## ordered Sc0.8Ga0.2N (space group Immm), (0 1 0)-oriented surface, slab thickness = 8.9 Å
r2SCAN meta-GGA results
calculated smallest direct gap: 0.973 eV

## Zr5Ge3N (space group P63/mcm)
PET-MAD-S 1.6 (machine-learned potential) results
shear modulus (Hill average): 71.35 GPa
Young's modulus (Hill average): 178.4 GPa
elastic constant C11: 241.1 GPa
elastic constant C12: 74.73 GPa
elastic constant C13: 73.63 GPa
elastic constant C33: 163.4 GPa

## YInGa4N6 (space group Cm), substitutional C on the N site (site 3 of 4), 5.56% C substitution
DFT (PBEsol) results
lattice constant a: 5.816 Å
lattice constant b: 10.13 Å
lattice constant c: 5.263 Å
mean distance from the doped site to its 4 nearest neighbours: 2.165 Å
change in volume per atom: 0.488 %

## Cd4HgSTe4 (space group R3m)
r2SCAN meta-GGA results
volume: 33.2 Å³ per atom

## La3Y2GaSe4 (space group Cm)
PET-OMAD-S (machine-learned potential) results
formation energy: -1.64 eV per atom

## Mg4RhNi (space group P4/mmm)
PET-OMat-S (machine-learned potential) results
elastic constant C44: 54.19 GPa
Poisson's ratio (Hill average): 0.237
longitudinal speed of sound in a polycrystal: 5.165 km/s
transverse speed of sound in a polycrystal: 3.031 km/s
elastic Debye temperature: 389.0 K

## V2FeGa (space group Ama2), (1 1 0)-oriented surface, slab thickness = 7.5 Å
DFT (PBEsol) results
density of states within about 0.2 eV of the Fermi level: 0.933 states/eV per atom

## Co2FeSi (space group Fm-3m), Cd substituting for Fe, 1 in 8
HSE06 hybrid DFT results
density of states within about 0.4 eV of the Fermi level: 0.150 states/eV per atom
spin polarisation near the Fermi level: 56.77 %
net spin moment of the cell: 42 μB
largest spin moment on one atom: 3.273 μB

## Ca3MgHg4As4 (space group P1)
DFT (PBEsol) results
remark: doubtful: the cell and its end members may not have kept one structure
energy of mixing from CaHgAs and MgHgAs in the C2/m structure: 24.91 meV/atom

## rhombohedral bismuth iron oxide, substitutional Zn on the Bi site, 1 in every 6 substituted
PBEsol+DMFT results
largest lasting moment of a d shell in the paramagnet: 4.685 μB
largest instantaneous moment of a d shell: 4.715 μB

## VSnPtS6 (space group Cm), sheet, 1 layer
rVV10 results
cleavage energy: 0.41 J/m²

## Ca3Pt3Ni2PdGe6 (space group F222)
DFT (PBEsol) results
formation energy: -0.70 eV per atom